DFT results

We ran PBEsol on the band of the rock of CH3 bonded to Al (the 3rd highest in wavenumber of 3 such; one mode per cell) at the reacting site after the step Si-H* + AlMe3 → Si-AlMe2* + CH4 on Si(100)-(2×1) with the dangling bond of each dimer atom saturated by H (slab model with a cell area of 1.2 nm²) (remark: not checked against measurements; the product may have lower forms) and found that its infrared intensity per cell for polarization perpendicular to the surface is 0.0 km/mol.
We ran r²SCAN+rVV10 on Pca2₁ HfO₂ (+2% biaxially strained (111) film, homogeneous polarization reversal along the T-phase path) (remark: this method missed its lab check; the tetragonal structure is no minimum here, so the path may pass by others; real films switch at far lower fields) and found that its ideal coercive field from the steepest point of the switching energy profile, forward is 15.5 MV/cm and its backward-switching intrinsic E_c, from the steepest gradient of the energy–polarization path is 15.5 MV/cm.
We ran scalar-relativistic r²SCAN on an isolated neutral Ca–Ba atom pair (lowest state identified, negative values mean the barium end is negative) and found that its dipole moment at a separation of 0.25 Å is -0.08 D, its dipole moment at a separation of 0.3 Å is 2.13 D, its dipole moment at a separation of 0.35 Å is -0.55 D, its dipole moment at a separation of 0.4 Å is -1.72 D, its dipole moment at a separation of 0.45 Å is -1.55 D and its dipole moment at a separation of 0.5 Å is -0.08 D.
We ran RPBE//rev-vdW-DF2 on the reaction Ta(HN(CH3)2)(N(CH3)2)2(NH2)* → Ta(N(CH3)2)2(NH2)* + HN(CH3)2* on N-terminated ε-TaN(10-11) and found that its transition-state energy relative to the adsorbed reactant is 0.34 eV.
We ran ωB97M-V//ωB97X-D3(BJ) on gas-phase negative ion formation via e⁻ + CoBr₃ → CoBr₂⁻ + Br (remark: not checked against measurements; unsure, as CCSD(T) disagrees) and found that its thermochemical reaction threshold ΔE(0 K) is -1.65 eV.
We ran PBEsol on r²SCAN geometries on the Ag interstitial (Agᵢ) in tetragonal Ta₄N₅ (tantalum nitride) (space group I4/m) (remark: not checked against measurements) and found that its impurity formation energy of Ag with μ_Ag = E_bulk(Ag) is 4.37 eV.
When a Ga atom (neighbours O at 1.84, 1.85 and 1.85 Å; nearest metal Ga at 2.77 Å; 1.82 Å from the defect) at an O vacancy (charge +1; the missing O was bonded to 2 Ga and 1 Zn; nearest metals Ga at 1.6 Å, Ga at 1.8 Å, Zn at 2.0 Å, Zn at 3.1 Å and Ga at 3.7 Å) in low-density non-crystalline InGaZnO₄ (mass density 5.24 g/cm³) is calculated with HSE06 on r²SCAN geometries (remark: a learned potential made the glass; this form is never the stable one in HSE06), the l = 0 component of the spin population in the atom's PAW augmentation sphere is 0.034 electrons, the p component of the local spin magnetization in the PAW sphere is 0.070 electrons and the n_d↑ − n_d↓ in the atom's PAW sphere is 0.021 electrons.
We ran r²SCAN-D4/SMD//B3LYP-D4 with 12 explicit outer waters on the aqueous half-reaction [SbOF2(OH)3]²⁻ + 2 H⁺ + 2 e⁻ ⇌ [SbF2(OH)3]²⁻ + H2O (remark: the method's mean absolute error on like measurements is 0.30 V; a species often fell apart among outer waters) and found that its standard reduction potential E° versus the standard hydrogen electrode is 0.41 V.
We ran ωB97M-V//ωB97X-D3(BJ) on the SiCl⁻ + SiCl₃ channel of dissociative attachment to Si(SiCl₃)Cl in the gas phase (remark: not checked against measurements) and found that its thermochemical reaction threshold ΔE(0 K) is 1.50 eV.
When bismuth replacing nitrogen at the prismatic stacking fault on the (11-20) plane in hexagonal gallium mononitride (space group P6₃mc) (1/2[1-101] translation, in the 0 charge state) is calculated with HSE06 on r²SCAN geometries (remark: not checked against measurements), the E_seg at the site nearest the fault plane, negative for binding is -1.276 eV.
When an O atom (bonded to 1 In, 1 Ga and 1 Zn; 2.79 Å from the defect) at an O vacancy (charge 0; the missing O was bonded to 2 Ga and 1 Zn; nearest metals Ga at 1.4 Å, Ga at 1.5 Å, Zn at 2.1 Å, Ga at 2.8 Å and Ga at 3.7 Å) in amorphous multicomponent oxide with In, Ga and Zn cations in a mole ratio of 2:1:1 is calculated with r2SCAN (remark: such values missed their lab check; a learned potential made the glass), the ¹⁷O QCC (C_Q) is 5.14 MHz and the asymmetry parameter of the nuclear quadrupole interaction is 0.03.
When polar orthorhombic (Pca21) ZrO₂ with Y on 12.5% of the cation sites and F on 6.25% of the anion sites (stress-free, Zr₂₈Y₄O₆₀F₄ SQS supercell, one configuration) is calculated with r²SCAN+rVV10, the mean static relative permittivity at constant strain is 23.7, the static relative permittivity ε_r along the long axis a at constant strain is 20.6, the static dielectric tensor component ε_22 at constant strain is 24.7 and the ε_cc(0) at fixed strain, c being the polar axis is 25.9.
We ran r²SCAN+rVV10 on the reaction N-H* + Ru(cymene)(chd) → N-Ru(chd)(cymene·H)* (Ru(cymene)(chd) = (1,3-cyclohexadiene)(p-cymene)ruthenium) on a-Si₃N₄ with 4.3 NH₂/nm² and 4.3 NH/nm² (1.16 nm² periodic slab model) (remark: its edge-sharing tetrahedra may be unusually reactive; one patch of a glass that a learned potential made; the slab has a lower form) and found that its H–C bond length of the newly formed bond in the product is 1.19 Å and its Ru–N bond length of the newly formed bond in the product is 2.13 Å.
We ran PBEsol on wurtzite Al0.75Sc0.25N with Y on 16.7% of the cation sites ((0001) film at -2% biaxial strain, one quasi-random Al28Sc12Y8N48 cell) (remark: not checked against measurements) and found that its static dielectric tensor component ε_11 = ε_22 at constant strain (3 ∥ c) is 10.74 and its static dielectric tensor component ε_33 at fixed strain is 13.98.
When chlorine atom adsorbed on the clean (110) facet of RuO₂ (coverage of 0.85 × 10¹⁴ cm⁻²) is calculated with rev-vdW-DF2, the shortest adsorbate–surface Cl–Ru distance is 2.29 Å.
We ran rev-vdW-DF2 on SiMeCl3 adsorbed on bare NiSi(010), in the setting Pnma, whose b is the shortest axis (coverage 0.89 per nm², intact) (remark: not checked against measurements; may include a relaxation of the slab itself; the thin slab distorts; the surface is metastable, as it has a lower form; at best metastable, as a reacted form is lower in r2SCAN+rVV10) and found that its adsorption energy (negative if bound) is -1.18 eV.
We ran PBEsol on Rh6 cluster on Ru(0001) (lowest-energy structure found, unreacted with the surface) (remark: the same calculation in r2SCAN+rVV10 missed its lab check) and found that its island binding energy per atom with respect to well-separated adatoms (> 0 if bound) is 0.56 eV, its E_(N−1) + E_1 − E_N (adsorbed clusters and isolated adatom) is 0.95 eV, its E_form per atom (vs. bulk metal) is 0.40 eV, its binding energy per atom relative to free atoms (positive = bound) is 6.28 eV and its fragmentation energy, N → 3 + 3 atoms, both fragments adsorbed is 1.41 eV.
When the band of the torsion of OH bonded to Si (the lower in wavenumber of 2 such; one mode per cell) at the reacting site after the step O-H* + HfCl4 → O-HfCl3* + HCl on amorphous SiO2 with 4.1 OH per nm² (1.5 nm² cell) is calculated with PBEsol (remark: not checked against measurements; one small patch, and a learned potential made the glass; the product may have lower forms; less sure, as it couples to atoms that were held), the infrared intensity per cell for polarization perpendicular to the surface is 0.4 km/mol.
We ran TASK on r²SCAN geometries on GaAs (F-43m) with a substitutional carbon concentration of 1.4×10²¹ cm⁻³ (6.25% of the arsenic sublattice) (periodically repeated neutral dopants, lattice constants fixed at the undoped r2SCAN values, no SOC) (remark: the same calculation in HSE06 missed its lab check) and found that its calculated bandgap shift upon doping, measured between the host-like band edges is -0.269 eV.
When a shorted capacitor of tetragonal (P4mm) BaTiO3 (001) between Ni-ended NiAl(001) electrodes (17 cation planes thick, ending in BaO, CsCl-type NiAl strained to fit the film, abrupt single-domain model) is calculated with r²SCAN+rVV10 (remark: this method missed its lab check; includes any change in the interface's bonding), the Δφ_Bn on switching P from pointing toward the electrode to pointing away from it is 0.23 eV, the change in electron barrier height on polarisation reversal (away from the electrode minus towards it, rescaled to a thick film) is 0.25 eV and the screening length λ_eff is 0.032 Å.
When gas-phase silyl group transfer between PtCl₂(CO)₂ and SiH₂Cl₂ producing Pt(SiHCl₂)Cl(CO)₂ and HCl is calculated with ωB97X-D3(BJ), the Pt-Si bond length in the first product (bond formed by the reaction) is 2.34 Å, the Mayer bond index for the Pt-Si bond formed in the first product is 0.84, the partial atomic charge (Hirshfeld) on Pt in product 1 is 0.20 e, the length of the new hydrogen–chlorine bond in the second reaction product is 1.28 Å and the Mayer bond order (MBO) of the newly formed H–Cl bond in the second product is 0.99.
We ran r²SCAN + SOC + Boltzmann transport with a constant mean free path on cubic Cd-In compound Cd₃In (space group Pm-3m) (r2SCAN-relaxed structure) (remark: not checked against measurements; the lattice has imaginary phonons at 295 K in one or more functionals) and found that its orbital MR (B ⊥ I, Bλ = 100 T nm, three-axis average) is 2.4 %, its orbital MR (B ⊥ I, Bλ = 1000 T nm, three-axis average) is 51 %, its orbital magnetoresistance with field parallel to current (average of three axes, B times mean free path = 100 T nm) is 1.9 % and its orbital magnetoresistance with field parallel to current (average of three axes, B times mean free path = 1000 T nm) is 35 %.
When the gas-phase dissociative ionization e⁻ + tBuBr → CH3CBrCH3 + CH3⁺ + 2 e⁻ (parent molecule: tert-butyl bromide) is calculated with ωB97M-V//ωB97X-D3(BJ), the thermochemical reaction threshold ΔE(0 K) is 13.46 eV.
We ran rev-vdW-DF2 on r²SCAN+rVV10 geometries on one Ar atom in B- and P-doped silica glass with B:P:Si = 3:2:14 (simulated as Si₂₈B₆P₄O₇₅) (at the bottleneck of one cell, ring of 7 Si, 1 B and 8 O atoms, centered 1.64 Å from the nearest atom of the unperturbed glass, shortest contact Ar–B 2.52 Å) (remark: not checked against measurements; the glass is a bond-switching model) and found that its overall permeation barrier along the optimal minimum-energy path (MEP) through the glass, referenced to the isolated gas species is 1.72 eV and its overall diffusion barrier along the optimal minimum-energy path (MEP) through the glass, referenced to the lowest-energy site is 1.95 eV.
We ran optB88-vdW//rev-vdW-DF2 on CH₃NCH₂ adsorbed on the Si/Ti-terminated Ti₅Si₃(0001) surface (remark: the same calculation in rev-vdW-DF2 missed its lab check on binding energies; the program warned about an electronic state) and found that its harmonic Gibbs free energy of adsorption at 10 Pa and 200 °C is -1.44 eV, its harmonic Gibbs free energy of adsorption at 10 Pa and 300 °C is -1.16 eV and its harmonic Gibbs free energy of adsorption at 10 Pa and 400 °C is -0.88 eV.
When the gas-phase dissociative ionization e⁻ + SnMe3(NEt2) → SnMe3 + NEt2⁺ (rearranged) + 2 e⁻ is calculated with r²SCAN-D4//ωB97X-D3(BJ) (remark: not checked against measurements), the thermochemical reaction threshold ΔE(0 K) is 7.65 eV.
We ran r²SCAN+rVV10 on Ir_5 cluster on TiN(111) with O at 100% of the next-layer N sites (most stable horizontal arrangement) (remark: an idealized termination) and found that its r_min(Ir-Ir) within the cluster is 2.35 Å, its nearest-neighbour distance to surface O is 1.98 Å, its Q_Bader of the cluster is 1.37 e, its sum of the Hirshfeld spin moments of the cluster atoms is 4.9 μB and its cluster–support adhesion energy, E_adh (gas-phase cluster fixed in the adsorbed geometry as reference, positive for binding) is 2.89 eV.
We ran CCSD(T)//PBE0-D3(BJ) on the gas-phase reaction Ta(CF3)F4 → Ta(CF3)F3 + F and found that its DH_298 (bond dissociation enthalpy) is 581.1 kJ mol⁻¹.
When oxygen vacancy (V_O) in amorphous indium gallium zinc oxide with In:Ga:Zn = 1:1:2 (162-atom supercell, sample 8) is calculated with HISS + transition-state theory with r²SCAN prefactors (remark: a learned potential made the glass; not checked against measurements; corrected for the glass's own relaxation), the diffusion activation energy of the defect (charge state +2, 100–400 °C) is 1.80 eV and the log10 of the diffusion pre-exponential factor D_0 in cm²/s, charge state +2, 100 to 400 °C is 0.3.
We ran HSE06 ΔSCF on an O atom (bonded to 2 Si at 1.60 to 1.64 Å with an angle of 152°; 3.3 Å from the defect's centre; 1.0 Å into the amorphous SiO2 from the Si/SiO2 interface at the channel's upper face) at a Si dangling bond (backed by three Si) (charge 0; spin moment 1 μB; 0.7 Å into the Si from the Si/SiO2 interface at the channel's upper face) in a stack of aluminum-doped HfO₂/SiO₂ on (001) silicon (remark: atoms' shifts narrowly missed their lab check; one small model of the interface; the mean of any spin-split line) and found that its O 1s core-level shift relative to the same atom in the defect-free structure is -0.03 eV.
When single In atom on freestanding 1T-HfSe₂ monolayer with one Se vacancy in the top Se layer (adsorption geometry, approach from the underside) is calculated with r²SCAN+rVV10 (remark: this method missed its lab check), the z − z_mid, with z_mid the mid-plane of the sheet is -3.56 Å.
When the gas-phase dissociation Mo(CO)5(CNMe)⁺ → Mo(CO)4(CNMe) + CO⁺ (CNMe: methyl isocyanide) is calculated with ωB97M-V//ωB97X-D3(BJ) (remark: not checked against measurements; far from the other functionals), the fragmentation energy at 0 K is 8.63 eV.